DFT results

AM05 gives iron zinc germanide (Fe₂Zn₂Ge) (space group P-3m1, trigonal) (remark: doubtful: it includes the strain energy of another functional's geometry) an E_f of 0.0 eV atom⁻¹.
GGA-PBEsol gives β-TaNO (-1% biaxial strain in the (001) plane) a static k value of 25.
MS0 gives Pr₂Sn₂O₅S₂ (space group I4/mmm, tetragonal) a maximum spin magnetic moment on a single atom of 1.877 Bohr magnetons.
PET-OMat-S (machine-learned potential) gives gamma''-NbNi3 (space group I4/mmm) (+1% uniaxial strain along [110]) a lowest ω_opt(Γ) (< 0 if imaginary) of 173.1 cm⁻¹.
MS1 gives mercury lead sulfide (HgPbS₂) (space group P-4m2, tetragonal) a cell volume per atom of 31 A^3/atom.
GGA-PBEsol gives LiPr2Se3H (space group Immm) a theoretical density of 6.234 g cm⁻³, a ⟨dNN⟩ of 2.499 Å, a unit-cell parameter a of 3.998 Å, a cell parameter along the b axis of 4.514 Å, a length of lattice vector c of 15.55 Å and an average nearest-neighbor distance at the 2-coordinate Se site of 2.650 Å.
rigid-ion Morse (force field) predicts that magnesium monoxide (MgO) (+1.5% uniaxial strain along [111], other dimensions held) has a strain energy of 2.036 meV per atom and a uniaxial stress (tension positive) of 4.534 GPa.
PET-OMAD-S (machine-learned potential) predicts that rubidium beryllium phosphide (RbBeP) (space group P-6m2, hexagonal) has an E_f of -0.4 eV atom⁻¹.
PBEsol+DMFT gives NbInSn intermetallic (space group Cmcm, orthorhombic) a largest persistent d-electron local moment in the paramagnet of 0.132 Bohr magnetons, a maximum instantaneous local moment of a d shell of 1.772 Bohr magnetons and a QP mass enhancement of 1.133.
rVV10 predicts that La₂Y₂TeSe₃At₄ (space group Cm, monoclinic) has a cell volume per atom of 38 A^3/atom.
MS2 gives ZrPdSi2 (space group R-3m) an E_f of -0.6 eV atom⁻¹.
rev-vdW-DF2 predicts that Cu₅Al intermetallic (space group P-62m, hexagonal) has a calculated band gap Eg of 0.0 eV.
r²SCAN predicts that strontium calcium oxide (Sr₃CaO₈) (space group P2, monoclinic) has an ω_max(Γ) of the simulation cell of 891.7 cm⁻¹ and a ΔH_mix relative to SrO₂ (C2/c) and CaO₂ (C2/c) of 10.32 meV per atom.
GGA-PBEsol predicts that Ta₆Cr₂FeCo₃ intermetallic (space group Immm, orthorhombic) has an E_f of -0.1 eV atom⁻¹.
r²SCAN gives BaSrScSbO6 (space group F-43m) an ω_max(Γ) of the simulation cell of 784.1 cm⁻¹.
PET-MAD-S 1.6 (machine-learned potential) predicts that Nb₅Ru intermetallic (space group P4/mmm, tetragonal) has a lowest ω_opt(Γ) (< 0 if imaginary) of 71.87 cm⁻¹.